DFT results

Crystal, Space group, Case, Functional, Remark, Result
4H-SiC, P6_3mc, "defect pair of a silicon antisite on the carbon site and interstitial fluorine (Si(C)–F(i)), 4H structure, charge state +1, at the carbon site coordinated by 4 silicon atoms at 1.89 Å", r²SCAN, such values missed their lab check; the frozen core may make Si's shifts 10 to 20% too large, initial-state Si 2p binding-energy shift from the perfect crystal (one atom 4.7 Å from the defect's centre) 0.55 eV
β-Si3N4(0001) with 6.0 Cl and 6.0 NH per nm² and adsorbed CO, -, "molecular adsorption, coverage 0.67 nm⁻²", r²SCAN+rVV10, -, shortest nonbonded distance from adsorbate C to surface Cl 3.44 Å; largest change in C-O bond length on adsorption 0.000 Å
Al/Ru-terminated RuAl(110) with one Ru atom 2.1 Å below the surface replaced by Hf, -, -, RPBE on rescaled rev-vdW-DF2 geometries, the same calculation in rev-vdW-DF2 missed its lab check on pure metals, "substitution energy (Hf taken from solid Hf, Ru returned to solid Ru) -0.63 eV; segregation energy (from the like site 4.2 Å deep, negative if this site is favored) -0.85 eV"
"*SiH4 + *I → *SiH3 + *HI on ScSi(010) (Sc/Si-terminated, cell axes c < a < b)", -, -, r²SCAN+rVV10//rev-vdW-DF2, not checked against measurements, reaction energy (each species adsorbed separately) 2.37 eV
"H3PO4-assisted water cleavage of the B–N bond, BN cluster model B(NH2)(OH)-NHB(NH2)2, aqueous", -, "associative pathway, 3 additional explicit waters, etchant concentration 1 mol/L", r²SCAN-D4/SMD//B3LYP-D4, "this method missed its lab check; in ωB97M-V/SMD it lies below a neighboring minimum, so is no barrier from that side", "Gibbs energy of the second transition state relative to the separated reactants (H transfer, 25 °C) -19.8 kJ/mol"
"InAs (110) surface, otherwise clean", -, "reaction PH2* + H* → PH* + H2(g) (elimination from an adsorbed fragment; the group's H leaves with the other site's H, and its P atom bonds to that site) at two bonded surface atoms (In-PH2 and As-H), periodic surface cell, 1.57 nm²", rev-vdW-DF2//r²SCAN+rVV10, not checked against measurements; the surface rearranged as it relaxed, "reaction energy (to the separated products) 0.64 eV; reaction energy (to the adsorbed products, before desorption) 0.58 eV; desorption energy of the gaseous product 0.06 eV"
a free-standing (-111) film of 6 cation layers cut from monoclinic (P21/c) HfO2, -, "with 2 H2O taken up on each face, doped with 2 Y for Hf and 1 O vacancy per 44 Å² cell, dopants in the second cation layer", r²SCAN on r²SCAN+rVV10 geometries, not checked against measurements; sensitive to the arrangement of H, change on doping in the vacuum-level step (face near the dopants minus far face) -0.09 eV
a bilayer of GaSe-type Ga2SSe (Se-Ga-Ga-S from the bottom) on GaS in AbbA BaaB stacking, -, "sites lettered from the bottom, anions in capitals, strained to a common lattice", HSE06 on r²SCAN+rVV10 geometries, not checked against measurements, valence band maximum relative to the vacuum above (at 0.17 of the way from Γ to K) -6.519 eV; share of the valence band maximum on layer 1 from the bottom 37 %; share of the valence band maximum on layer 2 from the bottom 63 %; conduction band minimum relative to the vacuum above (at M) -3.848 eV; share of the conduction band minimum on layer 1 from the bottom 86 %; share of the conduction band minimum on layer 2 from the bottom 14 %